Task: estimate the r2SCAN+rVV10 result for Ca₂AgTlCl₆ (R3).
Answer: electron density-of-states effective mass 1.0 mₑ, effective conduction band density of states (300 K) 2.5e+19 per cm³, E_CB2 − E_CB1 1.17 eV, hole effective mass m_p* 23 mₑ, hole density-of-states effective mass 25 mₑ and valence band effective density of states N_v at room temperature 3.1e+21 per cm³

Task: estimate the r2SCAN+U result for Na₃VSiO₇B (P2₁/m).
Answer: electron density-of-states effective mass 15 mₑ, effective conduction band density of states (300 K) 1.5e+21 per cm³, spacing of the two lowest conduction bands in the spin channel of the CBM 0.00 eV, hole effective mass m_p* 17 mₑ, hole density-of-states effective mass 12 mₑ and valence band effective density of states N_v at room temperature 9.8e+20 per cm³

Task: estimate the r²SCAN result for MgSiP2 (Pna21).
Answer: electron density-of-states effective mass 1.8 mₑ, effective conduction band density of states (300 K) 6e+19 per cm³, E_CB2 − E_CB1 0.00 eV, hole effective mass m_p* 0.65 mₑ, hole density-of-states effective mass 0.85 mₑ and valence band effective density of states N_v at room temperature 2e+19 per cm³

Task: estimate the r2SCAN+rVV10 result for AcSeS (P2₁/c).
Answer: electron density-of-states effective mass 0.39 mₑ, effective conduction band density of states (300 K) 6.2e+18 per cm³, E_CB2 − E_CB1 0.91 eV, hole effective mass m_p* 0.24 mₑ, hole density-of-states effective mass 1.6 mₑ and valence band effective density of states N_v at room temperature 5.3e+19 per cm³

Task: estimate the r2SCAN+U+rVV10 result for MnNa₂GeBr₆ (R3).
Answer: electron density-of-states effective mass 3.0 mₑ, effective conduction band density of states (300 K) 1.3e+20 per cm³, spacing of the two lowest conduction bands in the spin channel of the CBM 0.20 eV, hole effective mass m_p* 2.2 mₑ, hole density-of-states effective mass 2.1 mₑ and valence band effective density of states N_v at room temperature 7.6e+19 per cm³

Q: What does r²SCAN give for ZnSc2Se4 (Fd-3m)?
A: The electron density-of-states effective mass is 0.24 mₑ, the effective conduction band density of states (300 K) is 3e+18 per cm³, the E_CB2 − E_CB1 is 0.94 eV, the hole effective mass m_p* is 0.64 mₑ, the hole density-of-states effective mass is 1.5 mₑ and the valence band effective density of states N_v at room temperature is 4.4e+19 per cm³.

Task: estimate the r²SCAN result for RuPbF₆ (P1̄).
Answer: electron density-of-states effective mass 4.7 mₑ, effective conduction band density of states (300 K) 2.5e+20 per cm³, spacing of the two lowest conduction bands in the spin channel of the CBM 0.01 eV, energy distance to the bottom of the conduction band of opposite spin 1.20 eV, hole effective mass m_p* 3.0 mₑ and hole density-of-states effective mass 3.3 mₑ

Q: What does r2SCAN+rVV10 give for KNa2CeCl8 (P2/m)?
A: The electron density-of-states effective mass is 5.2 mₑ, the effective conduction band density of states (300 K) is 2.9e+20 per cm³, the spacing of the two lowest conduction bands in the spin channel of the CBM is 0.32 eV, the hole effective mass m_p* is 0.39 mₑ, the hole density-of-states effective mass is 4.4 mₑ and the valence band effective density of states N_v at room temperature is 2.3e+20 per cm³.

Task: estimate the r2SCAN+rVV10 result for ReP2H8Br6 (Fm-3m).
Answer: electron density-of-states effective mass 3.0 mₑ, effective conduction band density of states (300 K) 1.3e+20 per cm³, spacing of the two lowest conduction bands in the spin channel of the CBM 0.08 eV, hole effective mass m_p* 3.7 mₑ, hole density-of-states effective mass 4.1 mₑ and valence band effective density of states N_v at room temperature 2.1e+20 per cm³

Task: estimate the r2SCAN+U result for PuNiNa₂O₆ (P2₁/c).
Answer: electron density-of-states effective mass 9.8 mₑ, effective conduction band density of states (300 K) 7.7e+20 per cm³, spacing of the two lowest conduction bands in the spin channel of the CBM 0.00 eV, energy distance to the bottom of the conduction band of opposite spin 1.15 eV, hole effective mass m_p* 1.9 mₑ and hole density-of-states effective mass 1.4 mₑ

Task: estimate the r2SCAN+U result for NiCuO₂ (C2/m).
Answer: electron density-of-states effective mass 8.9 mₑ, effective conduction band density of states (300 K) 6.6e+20 per cm³, spacing of the two lowest conduction bands in the spin channel of the CBM 1.64 eV, hole effective mass m_p* 1.7 mₑ, hole density-of-states effective mass 1.9 mₑ and valence band effective density of states N_v at room temperature 6.8e+19 per cm³

Q: What does r2SCAN+rVV10 give for CuNaCl₃ (P1̄)?
A: The electron density-of-states effective mass is 24 mₑ, the effective conduction band density of states (300 K) is 3e+21 per cm³, the spacing of the two lowest conduction bands in the spin channel of the CBM is 0.06 eV, the hole effective mass m_p* is 6.9 mₑ, the hole density-of-states effective mass is 13 mₑ and the valence band effective density of states N_v at room temperature is 1.1e+21 per cm³.

Q: What does r²SCAN give for HfMgF₆ (R3̄)?
A: The electron density-of-states effective mass is 5.7 mₑ, the effective conduction band density of states (300 K) is 3.5e+20 per cm³, the E_CB2 − E_CB1 is 0.00 eV, the hole effective mass m_p* is 5.8 mₑ, the hole density-of-states effective mass is 14 mₑ and the valence band effective density of states N_v at room temperature is 1.4e+21 per cm³.

Task: estimate the r2SCAN+rVV10 result for C6H4N2Se (P21/c).
Answer: electron density-of-states effective mass 4.0 mₑ, effective conduction band density of states (300 K) 2e+20 per cm³, E_CB2 − E_CB1 0.00 eV, hole effective mass m_p* 7.0 mₑ, hole density-of-states effective mass 9.1 mₑ and valence band effective density of states N_v at room temperature 6.9e+20 per cm³

Q: What does r2SCAN+U give for FeMg₂TeO₆ (P1)?
A: The electron density-of-states effective mass is 0.43 mₑ, the effective conduction band density of states (300 K) is 7.2e+18 per cm³, the spacing of the two lowest conduction bands in the spin channel of the CBM is 1.21 eV, the hole density-of-states effective mass is 26 mₑ, the valence band effective density of states N_v at room temperature is 3.2e+21 per cm³ and the energy offset ΔE to the next same-spin valence band is 1.19 eV.

Q: What does r2SCAN+rVV10 give for GaHgSeCl (P3m1)?
A: The electron density-of-states effective mass is 0.22 mₑ, the effective conduction band density of states (300 K) is 2.5e+18 per cm³, the E_CB2 − E_CB1 is 2.42 eV, the hole effective mass m_p* is 0.73 mₑ, the hole density-of-states effective mass is 1.2 mₑ and the valence band effective density of states N_v at room temperature is 3.1e+19 per cm³.

Task: estimate the r2SCAN+U+rVV10 result for VNICl₃ (P1̄).
Answer: electron density-of-states effective mass 22 mₑ, effective conduction band density of states (300 K) 2.6e+21 per cm³, E_CB2 − E_CB1 0.00 eV, hole effective mass m_p* 2.8 mₑ, hole density-of-states effective mass 6.4 mₑ and valence band effective density of states N_v at room temperature 4.1e+20 per cm³

Task: estimate the r2SCAN+rVV10 result for Tl2USnS4 (P2/m).
Answer: electron density-of-states effective mass 7.3 mₑ, effective conduction band density of states (300 K) 4.9e+20 per cm³, spacing of the two lowest conduction bands in the spin channel of the CBM 0.00 eV, hole effective mass m_p* 2.0 mₑ, hole density-of-states effective mass 5.3 mₑ and valence band effective density of states N_v at room temperature 3.1e+20 per cm³

Task: estimate the r²SCAN result for CdLa₂GeO₆ (R3̄).
Answer: electron density-of-states effective mass 0.55 mₑ, effective conduction band density of states (300 K) 1e+19 per cm³, E_CB2 − E_CB1 0.85 eV, hole effective mass m_p* 2.7 mₑ, hole density-of-states effective mass 11 mₑ and valence band effective density of states N_v at room temperature 9e+20 per cm³

Task: estimate the r²SCAN result for AmSr₆O₈ (Fm3̄m).
Answer: electron density-of-states effective mass 6.8 mₑ, effective conduction band density of states (300 K) 4.4e+20 per cm³, spacing of the two lowest conduction bands in the spin channel of the CBM 0.00 eV, energy distance to the bottom of the conduction band of opposite spin 1.71 eV, hole effective mass m_p* 3.3 mₑ and hole density-of-states effective mass 2.0 mₑ

Task: estimate the r2SCAN+rVV10 result for CuLaBaSeS₂ (Cmcm).
Answer: electron density-of-states effective mass 0.78 mₑ, effective conduction band density of states (300 K) 1.7e+19 per cm³, E_CB2 − E_CB1 0.45 eV, hole effective mass m_p* 1.3 mₑ, hole density-of-states effective mass 1.4 mₑ and valence band effective density of states N_v at room temperature 4.3e+19 per cm³

Task: estimate the r2SCAN+U result for CeCl₂F (C2/c).
Answer: electron density-of-states effective mass 37 mₑ, effective conduction band density of states (300 K) 5.5e+21 per cm³, spacing of the two lowest conduction bands in the spin channel of the CBM 0.01 eV, hole density-of-states effective mass 35 mₑ, valence band effective density of states N_v at room temperature 5.1e+21 per cm³ and energy offset ΔE to the next same-spin valence band 1.85 eV

Q: What does r2SCAN+U give for Ga₂MnTeO₈ (Cmmm)?
A: The electron density-of-states effective mass is 8.3 mₑ, the effective conduction band density of states (300 K) is 6e+20 per cm³, the spacing of the two lowest conduction bands in the spin channel of the CBM is 0.29 eV, the hole effective mass m_p* is 1.8 mₑ, the hole density-of-states effective mass is 1.8 mₑ and the valence band effective density of states N_v at room temperature is 5.9e+19 per cm³.

Q: What does r2SCAN+rVV10 give for C24H24MnN6O8S2 (P-1)?
A: The electron density-of-states effective mass is 4.8 mₑ, the effective conduction band density of states (300 K) is 2.7e+20 per cm³, the spacing of the two lowest conduction bands in the spin channel of the CBM is 0.07 eV, the energy distance to the bottom of the conduction band of opposite spin is 0.03 eV, the hole effective mass m_p* is 2.0 mₑ and the hole density-of-states effective mass is 2.1 mₑ.

Q: What does r2SCAN+rVV10 give for InNaRb₂As₂ (Ibam)?
A: The electron density-of-states effective mass is 0.15 mₑ, the effective conduction band density of states (300 K) is 1.5e+18 per cm³, the E_CB2 − E_CB1 is 0.58 eV, the hole effective mass m_p* is 1.1 mₑ, the hole density-of-states effective mass is 1.7 mₑ and the valence band effective density of states N_v at room temperature is 5.7e+19 per cm³.

Q: What does r²SCAN give for RuBiS (P2₁/c)?
A: The electron density-of-states effective mass is 1.7 mₑ, the effective conduction band density of states (300 K) is 5.4e+19 per cm³, the E_CB2 − E_CB1 is 0.00 eV, the hole effective mass m_p* is 0.75 mₑ, the hole density-of-states effective mass is 0.80 mₑ and the valence band effective density of states N_v at room temperature is 1.8e+19 per cm³.

Task: estimate the r²SCAN result for RbCoVSe3 (P21/m).
Answer: electron density-of-states effective mass 14 mₑ, effective conduction band density of states (300 K) 1.3e+21 per cm³, spacing of the two lowest conduction bands in the spin channel of the CBM 0.00 eV, hole effective mass m_p* 2.6 mₑ, hole density-of-states effective mass 3.8 mₑ and valence band effective density of states N_v at room temperature 1.9e+20 per cm³

Q: What does r²SCAN give for Sr₂N₂S (C2/c)?
A: The electron density-of-states effective mass is 1.6 mₑ, the effective conduction band density of states (300 K) is 4.8e+19 per cm³, the spacing of the two lowest conduction bands in the spin channel of the CBM is 0.04 eV, the hole effective mass m_p* is 3.0 mₑ, the hole density-of-states effective mass is 4.8 mₑ and the valence band effective density of states N_v at room temperature is 2.7e+20 per cm³.

Task: estimate the r²SCAN result for GaBeAcO₄ (I4̄).
Answer: electron density-of-states effective mass 0.41 mₑ, effective conduction band density of states (300 K) 6.5e+18 per cm³, E_CB2 − E_CB1 2.46 eV, hole effective mass m_p* 1.8 mₑ, hole density-of-states effective mass 4.2 mₑ and valence band effective density of states N_v at room temperature 2.1e+20 per cm³

Task: estimate the r²SCAN result for RaY2PdO5 (P4/mbm).
Answer: electron density-of-states effective mass 10 mₑ, effective conduction band density of states (300 K) 8.1e+20 per cm³, E_CB2 − E_CB1 0.00 eV, hole effective mass m_p* 3.3 mₑ, hole density-of-states effective mass 7.3 mₑ and valence band effective density of states N_v at room temperature 5e+20 per cm³

Q: What does r²SCAN give for NdMo2SbO9 (C2/c)?
A: The electron density-of-states effective mass is 3.6 mₑ, the effective conduction band density of states (300 K) is 1.7e+20 per cm³, the E_CB2 − E_CB1 is 0.00 eV, the hole effective mass m_p* is 12 mₑ, the hole density-of-states effective mass is 7.2 mₑ and the valence band effective density of states N_v at room temperature is 4.9e+20 per cm³.

Task: estimate the r2SCAN+rVV10 result for C6H3N2SBr (P-1).
Answer: electron density-of-states effective mass 7.4 mₑ, effective conduction band density of states (300 K) 5e+20 per cm³, E_CB2 − E_CB1 0.05 eV, hole effective mass m_p* 4.5 mₑ, hole density-of-states effective mass 5.1 mₑ and valence band effective density of states N_v at room temperature 2.9e+20 per cm³